Computed values

Formula  Symmetry  Theory  Bulk elastic modulus [GPa]
Ba3Cr(BO3)3  R-3, No. 148  r2SCAN+U  95
V6AuSi  Pm-3, No. 200  r2SCAN  205
RhIrIn4  P4/mmm, No. 123  r2SCAN  116
Mg2NiRh  Fm-3m, No. 225  r2SCAN  115